Computed values

GdFe2Si2 [I4/mmm], on the lattice of LaFe2Si2 | r2SCAN meta-GGA | density of states within about 0.2 eV of the Fermi level: 0.409 states/eV per atom | spin polarisation near the Fermi level: -15.03 % | largest spin moment on one atom: 7.059 μB